Relaxed structures from a DFT study of N on O's site next to Zr on Sc's site in Sc2O3 (Ia-3)

They can include metastable forms, forms that only their symmetry keeps from distorting, and reference structures, such as a clean host or a free molecule. Many lattices were held, and may come from another functional. Learned potentials proposed many of the starting structures, and made any amorphous part.

A supercell with the defect (1 N, 47 O, 31 Sc and 1 Zr atoms), relaxed in r2SCAN:
80
Lattice="0 9.8337 0 0 0 -9.8337 -9.8337 0 0" pbc="T T T"
Sc -2.447 2.103 -9.828
O -6.304 1.292 -8.895
O -3.525 3.627 -8.895
O -8.441 6.191 -8.892
O -1.401 8.54 -8.878
O -0.949 1.4 -8.534
O -8.895 3.525 -8.54
O -3.984 6.31 -8.547
O -5.854 8.463 -8.546
O -3.627 0.943 -8.437
O -6.205 3.981 -8.442
O -1.293 5.852 -8.439
O -8.537 8.879 -8.396
Sc -4.918 2.462 -7.728
Sc -0.028 7.37 -7.708
Sc -7.012 0.019 -7.353
Sc -2.103 0.004 -7.373
Sc -7.73 4.895 -7.357
Sc -2.816 4.917 -7.372
Sc -0.006 2.455 -7.021
Sc -4.909 7.376 -7.015
O -8.541 0.943 -6.306
O -1.296 3.977 -6.31
O -6.209 5.856 -6.311
O -3.625 8.896 -6.307
O -5.854 1.397 -6.203
O -3.981 3.527 -6.208
O -8.899 6.298 -6.213
O -0.943 8.44 -6.204
O -1.391 1.291 -5.851
O -3.533 6.209 -5.859
O -6.298 8.544 -5.858
O -8.446 3.622 -5.849
Sc -4.914 0.002 -4.911
Sc -0.002 -0.001 -4.913
Sc -7.379 2.1 -4.906
Sc -2.459 2.811 -4.917
Sc -4.918 4.916 -4.917
Sc -0.008 4.917 -4.913
Sc -7.382 7.021 -4.921
Sc -2.453 7.727 -4.913
O -3.524 1.29 -3.977
O -6.311 3.627 -3.981
O -1.405 6.196 -3.987
O -8.447 8.543 -4.014
O -8.898 1.389 -3.624
O -0.943 3.521 -3.627
O -5.855 6.308 -3.625
O -3.974 8.441 -3.628
O -6.2 0.94 -3.529
O -3.633 3.976 -3.529
O -8.539 5.845 -3.541
O -1.297 8.899 -3.536
Sc -4.919 2.454 -2.813
Sc -9.82 7.384 -2.801
Sc -2.801 0.004 -2.462
Sc -7.028 4.909 -2.475
Sc -2.106 4.914 -2.466
Sc -7.748 9.819 -2.453
Sc -9.832 2.455 -2.104
Sc -4.887 7.372 -2.121
O -1.294 0.947 -1.392
O -8.546 3.99 -1.39
O -3.635 5.851 -1.394
O -6.166 8.894 -1.395
O -3.974 1.397 -1.288
O -5.858 3.528 -1.294
O -0.964 6.278 -1.294
N -8.867 8.415 -1.265
O -8.447 1.312 -0.935
O -1.391 3.62 -0.937
O -6.309 6.201 -0.937
O -3.511 8.545 -0.942
Sc -4.89 0.018 0
Sc -7.38 2.815 -0.002
Sc -4.903 4.9 0
Sc -0.02 4.901 -0.008
Sc -2.452 7.021 -0.004
Zr -7.417 7.732 -0.029
Sc 0 9.817 -0.025

A supercell with the defect (1 N, 47 O, 31 Sc and 1 Zr atoms), relaxed in HSE06:
80
Lattice="0 9.8337 0 0 0 -9.8337 -9.8337 0 0" pbc="T T T"
Sc -2.448 2.104 -9.829
Sc -4.904 4.902 -9.832
O -6.303 1.292 -8.892
O -3.527 3.627 -8.892
O -8.44 6.195 -8.89
O -1.4 8.539 -8.874
O -0.952 1.397 -8.534
O -8.893 3.53 -8.541
O -3.981 6.307 -8.547
O -5.861 8.462 -8.548
O -3.627 0.945 -8.441
O -6.206 3.977 -8.444
O -1.291 5.855 -8.441
O -8.535 8.876 -8.399
Sc -4.918 2.461 -7.727
Sc -0.027 7.37 -7.708
Sc -7.012 0.017 -7.353
Sc -2.104 0.004 -7.373
Sc -7.728 4.897 -7.358
Sc -2.814 4.916 -7.372
Sc -0.005 2.455 -7.023
Sc -4.909 7.375 -7.016
O -8.54 0.946 -6.305
O -1.295 3.974 -6.307
O -6.209 5.859 -6.308
O -3.625 8.892 -6.306
O -5.856 1.393 -6.204
O -3.978 3.529 -6.209
O -8.896 6.296 -6.215
O -0.945 8.441 -6.205
O -1.389 1.291 -5.855
O -8.446 3.622 -5.854
O -3.534 6.209 -5.862
O -6.296 8.543 -5.862
Sc -4.914 0.001 -4.911
Sc -7.379 2.1 -4.907
Sc -2.458 2.81 -4.917
Sc -4.918 4.916 -4.917
Sc -0.007 4.917 -4.913
Sc -7.382 7.022 -4.921
Sc -2.453 7.726 -4.913
Sc -0.001 9.832 -4.913
O -3.525 1.29 -3.974
O -6.31 3.626 -3.977
O -1.403 6.196 -3.985
O -8.449 8.542 -4.012
O -8.896 1.387 -3.625
O -0.945 3.524 -3.626
O -5.858 6.306 -3.624
O -3.972 8.443 -3.627
O -6.2 0.941 -3.53
O -3.633 3.973 -3.532
O -8.539 5.847 -3.544
O -1.297 8.895 -3.538
Sc -4.919 2.454 -2.812
Sc -9.82 7.384 -2.799
Sc -2.8 0.003 -2.462
Sc -7.029 4.91 -2.474
Sc -2.108 4.915 -2.465
Sc -7.749 9.818 -2.452
Sc -9.832 2.455 -2.105
Sc -4.89 7.373 -2.121
O -1.295 0.949 -1.39
O -8.545 3.987 -1.389
O -3.637 5.855 -1.392
O -6.169 8.891 -1.389
O -3.973 1.393 -1.288
O -5.86 3.532 -1.293
O -0.968 6.276 -1.294
N -8.863 8.416 -1.263
O -8.448 1.314 -0.938
O -1.389 3.62 -0.94
O -6.311 6.205 -0.937
O -3.513 8.545 -0.945
Sc -4.891 0.017 0
Sc -7.379 2.814 -0.002
Sc -0.018 4.903 -0.009
Sc -2.452 7.023 -0.003
Zr -7.42 7.735 -0.03
Sc 0.001 9.817 -0.024

A supercell with the defect (1 N, 47 O, 31 Sc and 1 Zr atoms), relaxed in PBEsol:
80
Lattice="0 9.8337 0 0 0 -9.8337 -9.8337 0 0" pbc="T T T"
Sc -2.447 2.098 -9.828
O -6.301 1.293 -8.893
O -3.528 3.626 -8.894
O -8.442 6.194 -8.891
O -1.399 8.539 -8.876
O -0.952 1.397 -8.533
O -8.894 3.529 -8.541
O -3.983 6.305 -8.546
O -5.856 8.464 -8.545
O -3.626 0.944 -8.442
O -6.206 3.978 -8.445
O -1.292 5.853 -8.442
O -8.536 8.878 -8.4
Sc -4.918 2.461 -7.733
Sc -0.027 7.37 -7.715
Sc -7.006 0.018 -7.352
Sc -2.097 0.004 -7.373
Sc -7.734 4.895 -7.357
Sc -2.821 4.917 -7.372
Sc -0.006 2.455 -7.017
Sc -4.909 7.375 -7.009
O -8.54 0.945 -6.303
O -1.296 3.975 -6.306
O -6.209 5.857 -6.307
O -3.625 8.894 -6.304
O -5.855 1.393 -6.204
O -3.98 3.53 -6.209
O -8.897 6.296 -6.215
O -0.943 8.443 -6.205
O -1.389 1.291 -5.853
O -8.448 3.622 -5.853
O -3.534 6.209 -5.861
O -6.296 8.543 -5.86
Sc -4.915 0.002 -4.911
Sc -7.379 2.094 -4.906
Sc -2.458 2.817 -4.917
Sc -4.918 4.916 -4.917
Sc -0.008 4.917 -4.913
Sc -7.382 7.015 -4.921
Sc -2.453 7.733 -4.913
Sc -0.001 9.833 -4.913
O -3.526 1.291 -3.975
O -6.309 3.626 -3.979
O -1.402 6.197 -3.986
O -8.45 8.541 -4.012
O -8.897 1.386 -3.624
O -0.944 3.525 -3.626
O -5.856 6.305 -3.624
O -3.973 8.444 -3.627
O -6.2 0.941 -3.531
O -3.633 3.974 -3.533
O -8.538 5.846 -3.544
O -1.297 8.897 -3.538
Sc -4.919 2.454 -2.819
Sc -9.819 7.385 -2.807
Sc -2.806 0.003 -2.462
Sc -7.022 4.91 -2.474
Sc -2.101 4.915 -2.466
Sc -7.754 9.818 -2.452
Sc -9.832 2.456 -2.098
Sc -4.888 7.373 -2.115
O -1.295 0.949 -1.389
O -8.545 3.988 -1.388
O -3.635 5.854 -1.391
O -6.169 8.893 -1.39
O -3.974 1.393 -1.289
O -5.859 3.531 -1.294
O -0.967 6.278 -1.294
N -8.867 8.418 -1.267
O -8.449 1.312 -0.937
O -1.388 3.62 -0.939
O -6.307 6.203 -0.937
O -3.515 8.545 -0.944
Sc -4.89 0.019 0
Sc -7.38 2.82 -0.002
Sc -4.903 4.9 0.001
Sc -0.019 4.903 -0.009
Sc -2.453 7.017 -0.003
Zr -7.414 7.738 -0.026
Sc -9.832 9.816 -0.026

A supercell with the defect (1 N, 47 O, 31 Sc and 1 Zr atoms), relaxed in RPBE:
80
Lattice="0 9.8337 0 0 0 -9.8337 -9.8337 0 0" pbc="T T T"
Sc -2.447 2.102 -9.828
O -6.313 1.288 -8.898
O -3.516 3.63 -8.898
O -8.432 6.188 -8.895
O -1.409 8.543 -8.881
O -3.988 6.317 -8.551
O -0.945 1.406 -8.538
O -8.899 3.519 -8.544
O -5.851 8.455 -8.55
O -3.63 0.94 -8.43
O -6.201 3.983 -8.434
O -1.288 5.848 -8.431
O -8.541 8.883 -8.391
Sc -4.918 2.461 -7.728
Sc -0.027 7.369 -7.711
Sc -7.011 0.019 -7.353
Sc -2.102 0.004 -7.373
Sc -7.729 4.895 -7.356
Sc -2.817 4.917 -7.372
Sc -0.006 2.455 -7.021
Sc -4.909 7.376 -7.014
O -8.545 0.94 -6.314
O -1.292 3.98 -6.317
O -6.205 5.853 -6.318
O -3.629 8.899 -6.315
O -5.85 1.404 -6.199
O -3.984 3.519 -6.205
O -8.902 6.306 -6.21
O -0.938 8.432 -6.201
O -3.524 6.205 -5.857
O -6.306 8.547 -5.856
O -1.4 1.287 -5.848
O -8.437 3.626 -5.847
Sc -4.915 0.002 -4.911
Sc -0.002 -0.001 -4.913
Sc -7.379 2.098 -4.906
Sc -2.459 2.812 -4.917
Sc -4.918 4.916 -4.917
Sc -0.008 4.918 -4.913
Sc -7.382 7.02 -4.921
Sc -2.453 7.728 -4.914
O -3.515 1.287 -3.98
O -6.32 3.63 -3.984
O -1.413 6.192 -3.99
O -8.438 8.547 -4.016
O -8.902 1.397 -3.628
O -0.939 3.514 -3.63
O -5.852 6.316 -3.629
O -3.978 8.433 -3.632
O -6.196 0.935 -3.52
O -3.637 3.979 -3.522
O -8.543 5.842 -3.533
O -1.293 8.901 -3.527
Sc -4.919 2.453 -2.814
Sc -9.818 7.386 -2.8
Sc -2.802 0.003 -2.462
Sc -7.027 4.909 -2.475
Sc -2.106 4.915 -2.466
Sc -7.751 9.818 -2.451
Sc -9.832 2.456 -2.103
Sc -4.888 7.372 -2.12
O -1.291 0.944 -1.4
O -8.55 3.993 -1.399
O -3.639 5.848 -1.402
O -6.165 8.898 -1.402
O -3.978 1.404 -1.284
O -5.855 3.52 -1.29
O -0.961 6.289 -1.29
N -8.871 8.411 -1.264
O -8.438 1.308 -0.932
O -1.4 3.624 -0.934
O -6.317 6.197 -0.933
O -3.504 8.549 -0.939
Sc -4.891 0.019 0
Sc -7.38 2.816 -0.002
Sc -4.902 4.899 0
Sc -0.02 4.902 -0.008
Sc -2.453 7.021 -0.003
Zr -7.416 7.735 -0.029
Sc -9.832 9.814 -0.027
